r²SCAN+rVV10 gives Cs2Sn2O3 [Pmn21] a density of 4.94 g/cm³, an energy above competing phases of 15 meV/atom and a cohesive energy of 4.05 eV/atom. When Cs2Sn2O3 (orthorhombic, Pnma) is measured, the density is 4.84 g/cm³. a learned potential, on a structure that the potential relaxed and DFT didn't predicts that Os<sub>2</sub>ZrGa [Fm-3m] has a volume by a learned potential, on a structure that it relaxed and DFT didn't of 15.56 Å³ per atom, a formation energy by a learned potential, on a structure that it relaxed and DFT didn't of -0.284 eV per atom and an energy above rivals by a learned potential, on a structure that it relaxed and DFT didn't of 155 meV per atom.